Simulation summary

bulk diffusion of Ti in fcc Cu was studied in RPBE (remark: the same calculation in r2SCAN missed its lab check), where its sum of migration energy and any defect formation energy equals 1.62 eV.
Within GGA-PBEsol, Ta diffusion along the Σ9 (221)[1-10] symmetric tilt grain boundary in fcc Rh (remark: the same calculation in r2SCAN missed its lab check) is found to have a total activation energy for diffusion along [1-10] of 2.73 eV, a total activation energy for diffusion along [11-4] of 2.87 eV, an activation energy in the easiest direction minus the bulk value of -1.32 eV and a difference between grain-boundary and bulk activation energies plus segregation energy (lowest-barrier direction) of -1.54 eV.
Within r²SCAN, diffusion of Ta along the Σ3 (112) symmetric tilt grain boundary with a [1-10] tilt axis in bcc Mo (remark: this method missed its lab check) is found to have a total activation energy for diffusion along [1-10] of 4.14 eV, a total activation energy for diffusion along [11-1] of 4.04 eV, an activation energy in the easiest direction minus the bulk value of -0.44 eV and a difference between grain-boundary and bulk activation energies plus segregation energy (lowest-barrier direction) of -0.41 eV.
grain boundary diffusion of Zn along the Σ5 (210)[001] symmetric tilt grain boundary in fcc Ir was studied in GGA-PBEsol (remark: the same calculation in r2SCAN missed its lab check), where its total activation energy for diffusion along [001] equals 2.42 eV, its total activation energy for diffusion along [1-20] equals 3.18 eV, its activation energy in the easiest direction minus the bulk value equals -2.02 eV and its difference between grain-boundary and bulk activation energies plus segregation energy (lowest-barrier direction) equals -2.25 eV.